Simulation summary

crystal & symmetry & theory & E$_f$ [eV per atom] \\
\hline
KAg3ZrSe4 & P-43m & AM05 & -0.7 \\